Ca2GeSe4 (Pnma) by r2SCAN+rVV10 → calculated least direct gap 2.23 eV
strontium bromapatite (Sr5(PO4)3Br) by HSE06 → calculated least direct gap 6.71 eV, calculated band gap with spin-orbit coupling 6.69 eV
Ca3InN3 (Cmcm) by r2SCAN → calculated least direct gap 0.42 eV
C12H13BrO2 (C2) by HSE06 → calculated least direct gap 5.07 eV, calculated band gap with spin-orbit coupling 5.05 eV
Cs2LiPS4 (P-1) by r2SCAN+rVV10 → calculated least direct gap 3.26 eV
K2WCl6 (C2/m) by HSE06 → calculated least direct gap 1.51 eV
Ni2Mn3Cr(PO4)6 (P1) by HSE06 → calculated least direct gap 2.11 eV
NaCrGeS3 (P21/m) by HSE06 → calculated least direct gap 1.90 eV
La3Co2ScO9 (P-3m1) by HSE06 → calculated least direct gap 3.92 eV, calculated band gap with spin-orbit coupling 3.83 eV
C18H14FNO4 (P21) by HSE06 → calculated least direct gap 4.06 eV, calculated band gap with spin-orbit coupling 4.06 eV
MgTiI4 (P2/m) by HSE06 → calculated least direct gap 2.60 eV, calculated band gap with spin-orbit coupling 2.49 eV
TlAgHg2F8 (Pmmm) by HSE06 → calculated least direct gap 0.28 eV, calculated band gap with spin-orbit coupling 0.24 eV, calculated least direct gap with spin-orbit coupling 0.24 eV